## F_N near the Si3N4/GaN polar-face interfaces, 3.2 Å into the GaN from interface 1, the Ga face, (0001), of GaN against Si3N4
TASK results
remark: one site in one model; a metastable level in HSE06; the same calculation in HSE06 missed its lab check
+2/+1 trap level above the GaN valence band edge: 2.42 eV
+1/0 trap level above the GaN valence band edge: 2.05 eV

## vacancy on the Ga site near the interface of SiO2 on both polar surfaces of GaN, 5.9 Å into the GaN from interface 1, the Ga face, (0001), of GaN against SiO2, at a site bonded to 4 N
r2SCAN meta-GGA results
remark: one site in one model; the defect moves or rebonds away from this site; not converged with the cell's size; an unsure charge correction; the same calculation in HSE06 missed its lab check
+3/+2 trap level above the GaN valence band edge: 0.27 eV

## Ga vacancy with added 2 H near the interface of pseudomorphic Al0.25Ga0.75N on GaN(0001), 4.2 Å into the Al0.25Ga0.75N from interface 1, the Ga face, (0001), of GaN against Al0.25Ga0.75N
HSE06 hybrid DFT results
remark: one site in one model; this method missed its lab check
0/-1 trap level above the GaN valence band edge: 1.18 eV

## near-interface Ga vacancy, HfO2 on (0001) GaN, 3.5 Å into the GaN from interface 1, the Ga face, (0001), of GaN against HfO2, at a site bonded to 4 N
r2SCAN meta-GGA results
remark: one site in one model; a metastable level in HSE06; a lower electronic state wasn't relaxed; the defect moves or rebonds away from this site; includes a wider rearrangement of the stack; the same calculation in HSE06 missed its lab check
+2/+1 trap level above the GaN valence band edge: 1.73 eV

## Ga-vacancy defect near the interface of a pseudomorphically strained Al0.5Ga0.5N epilayer on GaN(0001), 1.6 Å into the GaN from interface 2, the N face, (000-1), of GaN against Al0.5Ga0.5N, at a site bonded to 4 N
r2SCAN meta-GGA results
remark: one site in one model; one charge is only metastable; the defect moves or rebonds away from this site; a broken-symmetry spin state; the same calculation in HSE06 missed its lab check
+2/+1 trap level above the GaN valence band edge: -0.14 eV

## Ga vacancy with added H near the interface of Al2SiO5 on GaN(0001), 3.5 Å into the GaN from interface 1, the Ga face, (0001), of GaN against Al2SiO5
r2SCAN meta-GGA results
remark: one site in one model; the same calculation in HSE06 missed its lab check
-1/-2 trap level above the GaN valence band edge: 1.39 eV

## an O vacancy near the interface of Al2O3 on GaN(0001), 1.1 Å into the amorphous Al2O3 from interface 2, the N face, (000-1), of GaN against Al2O3
TASK results
remark: one site in one model; one charge is only metastable; the defect moves or rebonds away from this site; a lower structure may be missing; the same calculation in HSE06 missed its lab check
+2/+1 trap level above the GaN valence band edge: 4.71 eV